[PBEsol] L10 TaIr, [100] axis strained uniaxially by +1.5%: lowest ω_opt(Γ) (< 0 if imaginary) = 123.6 cm^-1
[HSE06] orthorhombic Fr2CuAgTiTe4 (space group C222): lowest ω_opt(Γ) (< 0 if imaginary) = 22.44 cm^-1
[PBEsol] monoclinic LiC2O2 (space group C2/m), +2% biaxial (010) strain at constant perpendicular cell length: lowest ω_opt(Γ) (< 0 if imaginary) = 91.40 cm^-1
[PBEsol] trigonal HgGeS (space group P3m1): lowest ω_opt(Γ) (< 0 if imaginary) = 59.94 cm^-1
[r2SCAN] monoclinic BaNbSbO6 (space group Cm): lowest ω_opt(Γ) (< 0 if imaginary) = 83.47 cm^-1, mean clamped-ion dielectric constant = 3.686, polarization-averaged long-wavelength refractive index = 1.920
[r2SCAN] trigonal InAl4BP6 (space group P3m1): lowest ω_opt(Γ) (< 0 if imaginary) = 49.72 cm^-1
[PET-OMat-S (machine-learned potential)] TiRhBi (space group F-43m): lowest ω_opt(Γ) (< 0 if imaginary) = 171.5 cm^-1, average κL at 300 K = 11.88 W/m·K, average κL at 300 K (isotopically pure) = 11.98 W/m·K
[MACE-MPA-0 (machine-learned potential)] monoclinic K2LiAgThO4 (space group Cm): lowest ω_opt(Γ) (< 0 if imaginary) = 69.54 cm^-1
[PBEsol] cubic YMgZnAl (space group F-43m), pressurized to 1.5 GPa: lowest ω_opt(Γ) (< 0 if imaginary) = 140.6 cm^-1
[PET-OMAD-S (machine-learned potential)] Ga3NSb2 (space group I-4m2): lowest ω_opt(Γ) (< 0 if imaginary) = -49.04 cm^-1
[PBEsol] monoclinic ZrO2 (space group P21/c), -1.2% uniaxial strain along [010]: lowest ω_opt(Γ) (< 0 if imaginary) = 86.35 cm^-1, average κL at 300 K = 10.48 W/m·K, average κL at 300 K (isotopically pure) = 10.59 W/m·K; vs measured: ZrO2 (monoclinic, P21/c): thermal conductivity = 7.1 W/(m K) (ceramic, 298 K, undoped)
[r2SCAN] orthorhombic Ag3VS2Te2 (space group Cmm2): lowest ω_opt(Γ) (< 0 if imaginary) = 33.16 cm^-1, average κL at 300 K = 1.613 W/m·K, average κL at 300 K (isotopically pure) = 1.617 W/m·K
[r2SCAN] tetragonal VRu2Zn (space group P4/mmm), [110] axis strained by -1.5%, remaining dimensions unchanged: lowest ω_opt(Γ) (< 0 if imaginary) = 83.91 cm^-1
[r2SCAN] rhombohedral Sn3Ge11 (space group R3m) (remark: metallic, and in good metals electrons carry most of the heat; the lattice part leaves out scattering by electrons, so may be too high): lowest ω_opt(Γ) (< 0 if imaginary) = 32.05 cm^-1, average κL at 300 K = 22.16 W/m·K, κph(300 K) perpendicular to the c axis = 24.69 W/m·K, κL,c(300 K) = 17.08 W/m·K, average κL at 300 K (isotopically pure) = 24.33 W/m·K
[r2SCAN] tetragonal Cs2BaH4 (space group I4/mmm): lowest ω_opt(Γ) (< 0 if imaginary) = -92.30 cm^-1, mean clamped-ion dielectric constant = 2.891, polarization-averaged long-wavelength refractive index = 1.700, optical birefringence (extraordinary minus ordinary) = 0.016
[HSE06] hexagonal W4NiGaC2 (space group P-6m2): lowest ω_opt(Γ) (< 0 if imaginary) = 48.24 cm^-1
[SevenNet-l3i5 (machine-learned potential)] orthorhombic LaCuGa2Al (space group Imm2): lowest ω_opt(Γ) (< 0 if imaginary) = 51.34 cm^-1
[r2SCAN] SrSi2-type BaSi2, biaxially strained by -1.2% in the (001) plane: lowest ω_opt(Γ) (< 0 if imaginary) = 59.60 cm^-1
[r2SCAN+rVV10] rhombohedral Sn2O3 (space group R-3), biaxially strained by -1.2% in the (0001) plane: lowest ω_opt(Γ) (< 0 if imaginary) = 118.2 cm^-1
[PET-MAD-S 1.6 (machine-learned potential)] rhombohedral Cd4N2BrI (space group R-3m): lowest ω_opt(Γ) (< 0 if imaginary) = -36.71 cm^-1
[PET-OMat-S (machine-learned potential)] trigonal ZrTiVN3 (space group P312): lowest ω_opt(Γ) (< 0 if imaginary) = 152.6 cm^-1
[r2SCAN] cubic Fe3Ge (space group Fm-3m), biaxially strained by +2% in the (110) plane: lowest ω_opt(Γ) (< 0 if imaginary) = 169.6 cm^-1
[HISS] Ge2Sn4SiC (space group Amm2): lowest ω_opt(Γ) (< 0 if imaginary) = 52.11 cm^-1
[HSE06] monoclinic AlInGaBAs4 (space group Pm), pressurized to 3 GPa: lowest ω_opt(Γ) (< 0 if imaginary) = 58.73 cm^-1
[r2SCAN] Y2HfTi3Ir4 (space group C222): lowest ω_opt(Γ) (< 0 if imaginary) = 68.49 cm^-1
[r2SCAN] GaAl4N5 (space group Imm2): lowest ω_opt(Γ) (< 0 if imaginary) = 165.2 cm^-1, average κL at 300 K = 114.8 W/m·K, average κL at 300 K (isotopically pure) = 118.8 W/m·K
[CHGNet 0.3.0 (machine-learned potential)] Ni2Ga2Sn (space group P-3m1): lowest ω_opt(Γ) (< 0 if imaginary) = -48.68 cm^-1
[HSE06] rhombohedral Ca2Co3Zn (space group R-3m) (remark: doubtful): lowest ω_opt(Γ) (< 0 if imaginary) = 92.43 cm^-1
[AM05] cubic BN, [001] axis strained uniaxially by +2.4%: lowest ω_opt(Γ) (< 0 if imaginary) = 1020 cm^-1
[HSE06] Ag2SrCdCl6 (space group R3): lowest ω_opt(Γ) (< 0 if imaginary) = 35.70 cm^-1
[MACE-MPA-0 (machine-learned potential)] tetragonal KBO2 (space group I-42d): lowest ω_opt(Γ) (< 0 if imaginary) = 52.62 cm^-1
[BEEF-vdW] cubic TiCu3 (space group Pm-3m): lowest ω_opt(Γ) (< 0 if imaginary) = 125.0 cm^-1